Simulation summary

HISS run on baddeleyite-type HfO2, complex formed by H in an interstitial position and H in an interstitial position, net spin moment: 0 μB for charge 0, 1 μB for charge -1 (remark: one charge is never the lowest (negative U); such values missed their lab check) finished: E_opt (vertical), electron photoionization to the conduction band from charge -1 = 1.96 eV